Na+Y co-substituted rocksalt ZnO (cation-site fractions: 8.33% Na, 8.33% Y), stress-free, Zn40Na4Y4O48 SQS supercell, one configuration by HSE06 on r2SCAN+rVV10 geometries (remark: the same calculation in r2SCAN+rVV10 missed its lab check) -> ΔE relative to wurtzite 149.4 meV per formula unit
rock salt AlN with Mg on 12.5% of the cation sites and Hf on 12.5% of the cation sites, stress-free, one quasi-random Al36Mg6Hf6N48 cell by PBEsol (remark: the same calculation in r2SCAN+rVV10 missed its lab check) -> ΔE relative to wurtzite 67.7 meV per formula unit
B+Lu co-substituted rocksalt AlN (cation-site fractions: 16.7% B, 16.7% Lu), stress-free, Al32B8Lu8N48 SQS supercell, one configuration by r2SCAN+rVV10 (remark: this method missed its lab check) -> ΔE relative to wurtzite 321.4 meV per formula unit
layered hexagonal (held flat) Zn0.67Mg0.33O with S on 2.08% of the anion sites, stress-free, one quasi-random Zn32Mg16O47S cell by HSE06 on r2SCAN+rVV10 geometries (remark: not checked against measurements) -> ΔE relative to wurtzite 82.6 meV per formula unit
GaN, layered hexagonal, buckling suppressed by constraint, cation-site dopants Mg (12.5%) and Mo (4.17%), stress-free, Ga40Mg6Mo2N48 SQS supercell, one configuration by HSE06 on r2SCAN+rVV10 geometries (remark: not checked against measurements) -> ΔE relative to wurtzite 336.6 meV per formula unit
(Si, C)-codoped rock-salt AlN with 4.17% of the cations replaced by Si and 4.17% of the anions by C, stress-free, Al46Si2C2N46 SQS supercell, one configuration by LDA (remark: the same calculation in r2SCAN+rVV10 missed its lab check) -> ΔE relative to wurtzite 242.6 meV per formula unit
strontium-doped zinc blende Zn0.67Mg0.33O, 4.17 at.% on the cation sublattice, stress-free, Zn30Mg16Sr2O48 SQS supercell, one configuration by PBEsol (remark: not checked against measurements) -> ΔE relative to wurtzite 25.5 meV per formula unit
AlN, layered hexagonal, buckling suppressed by constraint, cation-site dopants Be (12.5%) and Zr (12.5%), stress-free, Al36Be6Zr6N48 SQS supercell, one configuration by LDA (remark: not checked against measurements) -> ΔE relative to wurtzite 137.7 meV per formula unit